DFT results

Compound, Symmetry, Theory, Electron affinity Eea calculated with a semilocal XC functional [eV], IE (semilocal DFT) [eV]
Br5Hg2I4Tl5 (001) surface, I4/mcm, r2SCAN+rVV10, 3.42, 5.74
zinc-blende aluminum phosphide (110) surface, F-43m, r2SCAN+rVV10, 4.08, 5.95